Calculated properties

crystal & space group & system & method & remark & surface energy [J/m²] & experiment \\
\hline
CuNiO2 & Cmme & (201) surface & r²SCAN+U & - & 0.97 & - \\
(210) IrW surface & Pnma & - & r2SCAN meta-GGA & - & 3.11 & - \\
CuScSiS4 & I-4 & (121) surface & r2SCAN meta-GGA & - & 0.41 & - \\
PtSO4 & P42/m & (100) surface & r2SCAN meta-GGA & - & 0.50 & - \\
(110) Fe$_{2}$O$_{3}$ surface & Cmc2$_{1}$ & - & r²SCAN+U & - & 0.79 & Fe2O3 (haematite, R-3c): mean surface energy = 1.357 J/m² (surface free energy in vacuo) \\
(0001) TcAl$_{6}$O$_{12}$ surface & R$\bar{3}$ & - & r2SCAN meta-GGA & - & 1.30 & - \\
(21$\bar{3}$0) InAgS$_{2}$ surface & P6$_{3}$mc & - & r2SCAN meta-GGA & - & 0.37 & - \\
Rb3AsTeS3 & Pnma & (001) surface & r2SCAN meta-GGA & - & 0.21 & - \\
(111) quaternary Heusler RuCoFeSi surface & - & - & r²SCAN+rVV10 & - & 2.92 & - \\
(010) NbFeTe$_{2}$ surface & Pmna & - & DFT (PBEsol) & - & 0.07 & - \\
(311) Cu$_{6}$PdCo surface & Fm$\bar{3}$m & - & r2SCAN meta-GGA & - & 1.85 & - \\
(010) AuTlS$_{2}$ surface & Cmcm & - & r2SCAN meta-GGA & - & 0.12 & - \\
(103) tetragonal V$_{2}$FeO$_{4}$ surface & - & - & r2SCAN meta-GGA & - & 1.37 & - \\
(311) IrFeTiSi surface & F$\bar{4}$3m & - & r2SCAN meta-GGA & - & 2.35 & - \\
(221) IrMn$_{3}$B surface & Pm$\bar{3}$m & - & r2SCAN meta-GGA & perhaps lowered by a distortion & 1.10 & - \\
(105) Hf$_{2}$PbO$_{2}$ surface & I4/mmm & - & r2SCAN meta-GGA & - & 1.03 & - \\
(10$\bar{2}$) CoSi surface & P2$_{1}$/c & ISPIN = 1 & r2SCAN meta-GGA & - & 1.98 & - \\
(210) CuPtHf surface & Pnma & - & r2SCAN meta-GGA & - & 1.75 & - \\
(011) MgEuCsF$_{6}$ surface & Imma & - & r²SCAN+rVV10 & may be polar & 0.56 & - \\
TaV5C3 & C2/m & (021) surface & r2SCAN meta-GGA & - & 3.06 & - \\
(116) Ga$_{3}$Ru$_{4}$Cr surface & I4/mmm & - & r2SCAN meta-GGA & - & 2.22 & - \\
BaV3O8 & P21/m & (001) surface & r2SCAN meta-GGA & - & 0.47 & - \\
KNa2Sb & P-3m1 & (0001) surface & r2SCAN meta-GGA & - & 0.15 & - \\
Sr3Nb5O15 & P4/mbm & (210) surface & r2SCAN meta-GGA & - & 1.00 & - \\